Calculated properties

When Si at the Σ13 (431) symmetric tilt boundary with a [1̄11] tilt axis in bcc tungsten (segregant areal density 0.98 nm^-2) is calculated with DFT-PBEsol (remark: the same calculation in r2SCAN missed its lab check), the minimum segregation energy over all sites, relative to the most stable bulk W site (negative if bound) is -1.08 eV.